[r2SCAN+rVV10//rev-vdW-DF2] C₆H₆ adsorbed on Mo(110) with an O precoverage of 8.0 nm⁻², supercell area of 1.12 nm² (remark: the same calculation in rev-vdW-DF2 missed its lab check on clean surfaces; the layer rearranges into a higher form than its reference, and a lower one may exist): binding energy to the surface (negative if bound) = -1.97 eV, coverage-induced change in adsorption energy from the clean surface (positive if weaker) = 0.83 eV
[optB88-vdW//rev-vdW-DF2] BBB* ⟶ B2* + B* at the Si-terminated (011) facet of IrSi (lattice constants b < a < c) (remark: not checked against measurements): reaction energy at infinite separation of the adsorbed species = 0.30 eV